Simulation summary

Q: What does DFT-r2SCAN give for La<sub>2</sub>Pd<sub>4</sub>Zn<sub>3</sub>Ga (#115)?
A: The density of states at the Fermi level is 0.54 per eV per atom.

Q: What does DFT-r2SCAN give for Zr<sub>3</sub>FeGa<sub>3</sub>Ge<sub>2</sub> (#189)?
A: The density of states at the Fermi level is 0.53 per eV per atom.

Q: What does DFT-r2SCAN give for Mg<sub>4</sub>Ni<sub>3</sub>In<sub>8</sub> (#115)?
A: The density of states at the Fermi level is 0.45 per eV per atom.

Task: estimate the DFT-r2SCAN result for ZnGeAsP (#160).
Answer: density of states at the Fermi level 0.033 per eV per atom

Q: What does DFT-r2SCAN give for SrIr<sub>3</sub>Ge<sub>7</sub> (#167)?
A: The density of states at the Fermi level is 0.29 per eV per atom.

Task: estimate the DFT-r2SCAN result for Hf4TaFe5 (P4/mmm).
Answer: density of states at the Fermi level 0.41 per eV per atom

Task: estimate the DFT-r2SCAN result for CaLa<sub>4</sub>Ag<sub>5</sub> (#123).
Answer: density of states at the Fermi level 0.76 per eV per atom

Task: estimate the DFT-r2SCAN result for Y<sub>4</sub>AgInO (#63).
Answer: density of states at the Fermi level 0.19 per eV per atom

Q: What does DFT-r2SCAN give for CaRhZn<sub>4</sub> (#51)?
A: The density of states at the Fermi level is 0.35 per eV per atom.

Task: estimate the DFT-r2SCAN result for LaCuGa2Al4 (P4/mmm).
Answer: density of states at the Fermi level 0.24 per eV per atom

Task: estimate the DFT-r2SCAN result for ordered SrPt<sub>2</sub>Sn<sub>0.5</sub>Ge<sub>1.5</sub> (#115).
Answer: density of states at the Fermi level 0.41 per eV per atom

Task: estimate the DFT-r2SCAN result for ThPd (#62).
Answer: density of states at the Fermi level 0.83 per eV per atom

Q: What does DFT-r2SCAN give for HfTi2GaC (P4/mmm)?
A: The density of states at the Fermi level is 0.53 per eV per atom.

Task: estimate the DFT-r2SCAN result for Mg<sub>4</sub>Ir<sub>7</sub>Si<sub>6</sub> (#229).
Answer: density of states at the Fermi level 0.43 per eV per atom

Task: estimate the DFT-r2SCAN result for Ti<sub>2</sub>Au<sub>6</sub>Zn (#12).
Answer: density of states at the Fermi level 0.41 per eV per atom

Task: estimate the DFT-r2SCAN result for CaNi<sub>2</sub>Al<sub>2</sub> (#129).
Answer: density of states at the Fermi level 0.56 per eV per atom

Q: What does DFT-r2SCAN give for Y<sub>2</sub>AuAl (#123)?
A: The density of states at the Fermi level is 0.47 per eV per atom.

Task: estimate the DFT-r2SCAN result for LaPd<sub>2</sub>Ga<sub>3</sub> (#191).
Answer: density of states at the Fermi level 0.38 per eV per atom

Task: estimate the DFT-r2SCAN result for YMg<sub>14</sub>Bi (#38).
Answer: density of states at the Fermi level 0.39 per eV per atom

Task: estimate the DFT-r2SCAN result for V<sub>4</sub>CrAl<sub>3</sub> (#47).
Answer: density of states at the Fermi level 0.63 per eV per atom

Q: What does DFT-r2SCAN give for Y2FeRhAl4 (Amm2)?
A: The density of states at the Fermi level is 0.65 per eV per atom.

Q: What does DFT-r2SCAN give for BaCa<sub>2</sub>Ga (#63)?
A: The density of states at the Fermi level is 0.16 per eV per atom.

Q: What does DFT-r2SCAN give for AgAu<sub>3</sub>Ga (#11)?
A: The density of states at the Fermi level is 0.31 per eV per atom.

Task: estimate the DFT-r2SCAN result for VInSn<sub>4</sub> (#124).
Answer: density of states at the Fermi level 0.43 per eV per atom